Calculated properties

CaCo(AsO4)(OH) (P212121) by r2SCAN+U → mean Bader charge (Ca) 1.66 e, mean Bader charge (Co) 1.43 e, mean Bader charge (H) 0.62 e, mean Bader charge (As) 2.79 e, mean Bader charge (O) -1.30 e
F7TiU (P2_1) by r2SCAN+U → mean Bader charge (U) 2.96 e, mean Bader charge (Ti) 2.25 e, mean Bader charge (F) -0.74 e
LaCo2Si2 (P4/nmm) by DFT (r2SCAN) → mean Bader charge (La) 1.49 e, mean Bader charge (Co) -0.60 e, mean Bader charge (Si) -0.15 e
CuInMgRh (F-43m) by DFT (r2SCAN) → mean Bader charge (Mg) 1.60 e, mean Bader charge (Rh) -1.39 e, mean Bader charge (Cu) -0.44 e, mean Bader charge (In) 0.23 e
C13H10Cl2O3 (P-1) by r2SCAN+rVV10 → mean Bader charge (C) 0.20 e, mean Bader charge (H) 0.14 e, mean Bader charge (O) -1.17 e, mean Bader charge (Cl) -0.25 e
HgO4Rb6 (P6_3mc) by DFT (r2SCAN) → mean Bader charge (Rb) 0.78 e, mean Bader charge (Hg) 0.65 e, mean Bader charge (O) -1.34 e
Cu5Ga (P-62m) by DFT (r2SCAN) → mean Bader charge (Cu) -0.05 e, mean Bader charge (Ga) 0.25 e
In6LaPt (P4/mmm) by DFT (r2SCAN) → mean Bader charge (La) 1.45 e, mean Bader charge (Pt) -1.33 e, mean Bader charge (In) -0.02 e
C2SbY3 (P6_3/mmc) by DFT (r2SCAN) → mean Bader charge (Y) 1.77 e, mean Bader charge (C) -2.17 e, mean Bader charge (Sb) -0.97 e
BaO4Tb2 (Pnma) by DFT (r2SCAN) → mean Bader charge (Ba) 1.51 e, mean Bader charge (Tb) 2.14 e, mean Bader charge (O) -1.45 e
AlBaO5Ta (C2/c) by DFT (r2SCAN) → mean Bader charge (Ba) 1.61 e, mean Bader charge (Al) 2.56 e, mean Bader charge (Ta) 3.06 e, mean Bader charge (O) -1.45 e
Rb2TcBr5Cl (I4mm) by r2SCAN+rVV10 → mean Bader charge (Rb) 0.87 e, mean Bader charge (Tc) 1.48 e, mean Bader charge (Br) -0.52 e, mean Bader charge (Cl) -0.59 e
Br4I2K2Re (C2/m) by r2SCAN+rVV10 → mean Bader charge (K) 0.86 e, mean Bader charge (Re) 1.33 e, mean Bader charge (I) -0.43 e, mean Bader charge (Br) -0.55 e
C10H12Cl4MnN2 (P-1) by r2SCAN+rVV10 → mean Bader charge (N) -1.35 e, mean Bader charge (H) 0.20 e, mean Bader charge (Mn) 1.35 e, mean Bader charge (C) 0.20 e, mean Bader charge (Cl) -0.75 e
LaMg5Sc4 (P4/mmm) by DFT (r2SCAN) → mean Bader charge (La) 0.52 e, mean Bader charge (Sc) 0.87 e, mean Bader charge (Mg) -0.80 e
AlPdRhZn (P4mm) by DFT (r2SCAN) → mean Bader charge (Rh) -1.41 e, mean Bader charge (Pd) -1.05 e, mean Bader charge (Zn) 0.44 e, mean Bader charge (Al) 2.03 e
C6H12PN3S (R3m) by r2SCAN+rVV10 → mean Bader charge (C) 0.18 e, mean Bader charge (H) 0.06 e, mean Bader charge (P) 2.47 e, mean Bader charge (N) -1.06 e, mean Bader charge (S) -1.08 e
Fe4YZn (F-43m) by DFT (r2SCAN) → mean Bader charge (Y) 1.52 e, mean Bader charge (Fe) -0.34 e, mean Bader charge (Zn) -0.16 e
Fe2MoV3 (P4/mmm) by DFT (r2SCAN) → mean Bader charge (V) 0.74 e, mean Bader charge (Mo) -0.69 e, mean Bader charge (Fe) -0.76 e
F6NbSr (R-3m) by DFT (r2SCAN) → mean Bader charge (Sr) 1.77 e, mean Bader charge (Nb) 2.75 e, mean Bader charge (F) -0.75 e
ordered Cs0.2Rb0.8H (Immm) by r2SCAN+rVV10 → mean Bader charge (Cs) 0.75 e, mean Bader charge (Rb) 0.77 e, mean Bader charge (H) -0.77 e
As3CTe3Y8 (R-3m) by r2SCAN+rVV10 → mean Bader charge (Y) 1.67 e, mean Bader charge (C) -2.45 e, mean Bader charge (As) -2.09 e, mean Bader charge (Te) -1.55 e
Mg8RuPd2 (Immm) by DFT (r2SCAN) → mean Bader charge (Mg) 1.45 e, mean Bader charge (Ru) -4.86 e, mean Bader charge (Pd) -3.37 e
ordered Hf0.5Ti0.5Ru (P4/mmm) by DFT (r2SCAN) → mean Bader charge (Hf) 1.55 e, mean Bader charge (Ti) 1.46 e, mean Bader charge (Ru) -1.50 e